compound  case  method  remark  result
amorphous SiO2 bearing 4.1 silicon-bound CH3 groups per square nanometer  Hf atom (bonded to 4 O, and to O of the surface) of intact adsorbed Hf(OMe)4, surface concentration Γ = 0.69 nm⁻²  r2SCAN ΔSCF on r2SCAN+rVV10 geometries  not checked against measurements; one small patch, and a learned potential made the glass; less sure for a transition metal in a compound  core-level Hf 4f7/2 binding-energy shift (relative to Hf bonded to 4 O in gaseous Hf(OMe)4) -0.06 eV; initial-state part of the Hf 4f7/2 shift (relative to Hf bonded to 4 O in gaseous Hf(OMe)4) 0.81 eV; final-state (screening) part of the Hf 4f7/2 shift (relative to Hf bonded to 4 O in gaseous Hf(OMe)4) -0.87 eV
amorphous HfO2 with 6.7 F per nm²  surface Hf atom (bonded to 5 F and O; 1.8 Å below the surface's top heavy atom)  r2SCAN ΔSCF on r2SCAN+rVV10 geometries  its lab check passed, but had no case like this; one small patch, and a learned potential made the glass; the surface is metastable, as it has a lower form; less sure for a transition metal in a compound  binding energy offset of the hafnium 4f7/2 photoemission peak from the substrate's own peak 1.56 eV; initial-state Hf 4f7/2 chemical shift referenced to the substrate signal 0.88 eV; Hf 4f7/2 core-level shift from the substrate line (final-state part only) 0.68 eV
β-Si3N4(0001) termination carrying 6.0 NH2 + 6.0 NH per nm²  Hf atom (bonded to 4 Br, and to N of the surface) of intact adsorbed HfBr4, surface concentration Γ = 0.67 nm⁻²  HSE06 ΔSCF on r2SCAN+rVV10 geometries  not checked against measurements; less sure, as electrons probably drifted into a level that the hole pulls down; less sure for a transition metal in a compound  Hf 4f7/2 XPS peak shift in binding energy, referenced to Hf with 4 bonded Br neighbours in HfBr4 vapour -2.50 eV